CdS [Pmmn], (010) surface plane, slab thickness = 19.1 Å
functional: HSE06
calculated direct gap Eg,dir: 2.373 eV
lab value: bulk CdS (P63mc): band gap 2.42 eV (bulk)

Sn₃Pt₂ [P6₃/mmc]
functional: r2SCAN-L
near-Fermi-level density of states (DOS, window half-width ≈ 0.4 eV): 0.331 states/eV per atom

TiSrBaSe₄ [P2₁/m]
functional: mBEEF
calculated maximum gap around the Fermi energy: 2.161 eV
calculated electronic gap between occupied and empty levels: 2.161 eV

zeta-Nb₂O₅
functional: HSE06
calculated maximum gap around the Fermi energy: 4.074 eV
calculated electronic gap between occupied and empty levels: 4.074 eV
lab value: Nb2O5 (phase not stated): band gap 3.48 eV